Simulation summary

At the optB88-vdW//r2SCAN+rVV10 level, the reaction MoO2Cl2 → MoO2Cl* + Cl* at a full inhibitor layer of methoxytrimethylsilane (bound by SiMe3(OMe) → SiC4H11O* + ½ H2; 2.6 per nm²), less one molecule per cell, on Mo (110), bare (1.54 nm² cell) (remark: not checked against measurements) shows a reaction energy to the adsorbed products, relative to the separated reactants of -5.05 eV.

At the rev-vdW-DF2 level, cyclo[CCCH2CH2CCCH2CH](ads) → CCH2CH2CCCH2CHC(ads) on Ru(0001) (remark: not checked against measurements) shows a reaction energy with each species adsorbed separately of -0.95 eV.